{"formula": "orthorhombic AlGa3SbAs3", "sg": "Amm2", "xc": "DFT-LDA", "remark": "doubtful: it includes the strain energy of another functional's geometry", "enthalpy of mixing ΔH_mix from the Amm2 end members Ga3AlSb4 and Ga3AlAs4 [meV per atom]": 41.01}